Calculated properties

| Compound | Space group | Case | Theory | Remark | Result |
|---|---|---|---|---|---|
| TiSnTaS6 | Cm | neutral Sn self-interstitial, calculated in a cell of 27 atoms | r2SCAN | - | density of states N(E) averaged over approximately E_F ± 0.4 eV 0.404 states/eV per atom |
| cubic antiperovskite Ca3GeO | - | P at the O position, 1 out of 8 | SCAN | doubtful: it includes the strain energy of another functional's geometry | substitution energy E_sub 6.46 eV |
| MnFeCo2 | I-4m2 | neutral Mn vacancy, 32-atom cell, from the pure elements | HSE06 | doubtful: it includes the strain energy of another functional's geometry | E_f 0.71 eV |
| LiNbO3-type LiTaO3 | - | Se at the Li position, 1 out of 8 | r2SCAN | - | net magnetic moment of the simulation cell (spin only) 1 μB; largest on-site spin moment 0.407 μB |
| TiMnSb | Pnma | (100) surface, 13.4 Å film | PBEsol | doubtful | specific surface energy 1.50 J/m2 |
| CoTeS | P3m1 | - | HSE06 | - | calculated E_g 0.00 eV |
| CaMgAu2 | R-3m | (11-20) facet, 11.6 Å thick | r2SCAN | - | specific surface energy 0.87 J/m2 |
| Cd7Se6Te | I-4m2 | P at the Se position (site 2 of 3), 1 out of 12 | PBEsol | - | calculated largest energy gap near the Fermi level 0.347 eV; calculated occupied-unoccupied gap 0.000 eV |
| rhombohedral Al4C3 | R-3m | Sb at the C position (5-fold site), 1 out of 27 | TM | doubtful: it includes the strain energy of another functional's geometry | substitution energy E_sub 6.03 eV |
| Ta2CuPtPd12 | I4/mmm | - | HSE06 | - | heat of formation -0.44 eV/atom |
| La4H3FCl8 | Imm2 | - | rVV10 | - | G_H 17.39 GPa; Hill-averaged Young's modulus 43.82 GPa; ω_max(Γ) of the simulation cell 1139 cm-1; energy relative to the composition-weighted average of LaHCl2 and LaFCl2 in their P63/mmc forms 2.815 meV per atom; Poisson's ratio from the Hill-averaged bulk and shear moduli 0.260 |
| W3VS7Se | Pm | neutral S vacancy (site 2 of 7), 24-atom cell | vdW-DF-cx | - | density of states N(E) averaged over approximately E_F ± 0.4 eV 0.336 states/eV per atom |
| FeRhNi6 | P-6m2 | neutral vacant Ni site (site 2 of 2), calculated in a cell of 24 atoms | r2SCAN | - | average outward movement of the atoms coordinating the defect site -0.022 angstrom; largest host-atom relaxation distance 0.070 angstrom |
| RbCaF3 | P4/mbm | (101) surface, 14.5 Å film | SCAN+rVV10 | doubtful: it includes the strain energy of another functional's geometry | specific surface energy 0.81 J/m2 |
| VMo3 | Fm-3m | - | r2SCAN | - | cell volume per atom 15.0 Å³/atom |
| Y2CF2 | P-3m1 | (11-20) facet, 7.3 Å thick | r2SCAN+D3(BJ) | - | calculated minimum direct band gap 1.498 eV |